{"formula": "low-density amorphous InGaZnO4 (5.24 g/cm³)", "case": "O atom (bonded to 2 In and 1 Ga; 2.81 Å from the defect) at interstitial H (charge -1; as H on metal; nearest metals In at 1.8 Å, Zn at 2.7 Å, Zn at 2.7 Å, Ga at 2.9 Å and Ga at 3.3 Å)", "xc": "HSE06 on r²SCAN geometries", "remark": "such values missed their lab check; a learned potential made the glass; usually not the lowest form at this charge", "C_Q(¹⁷O) [MHz]": 5.73}